We ran r2SCAN+U on monoclinic Ni4VO4(PO4)F2 in P2_1, monoclinic and found that its enthalpy of formation is -2.0 eV per atom.

We ran DFT-r2SCAN on a (101) slab of tetragonal Li2CuSb in P4/nmm, tetragonal and found that its surface energy is 0.5 J/m2.